Cu2ZnSiSe4 (space group Pmn21) / HSE12 / calculated E_gap 2.08 eV [observed: band gap 2.2 eV (wurtz-stannite, indirect, E parallel to c, extrapolated to 0 K)]
Rh₇V (space group #187), in the VCo₇ lattice / HSE / calculated E_gap 0.00 eV
C₁₀H₆I₂N₂O₄ (space group #2) / rVV10 / calculated E_gap 1.08 eV
Ni₂S₂ClI (space group #25) / HSE / calculated E_gap 0.00 eV
BiPt₈Sc₂ (space group #123) / OFR2 / calculated E_gap 0.00 eV
ZnHg₂MgSe₄ (space group #5) / r²SCAN / calculated E_gap 0.87 eV
SnMg₆SSe₆ (space group #160) / HSE / calculated E_gap 1.47 eV
In2GaAlO6 (space group Cm), +1% biaxial strain in the (010) plane / PBE0@PBE / calculated E_gap 3.96 eV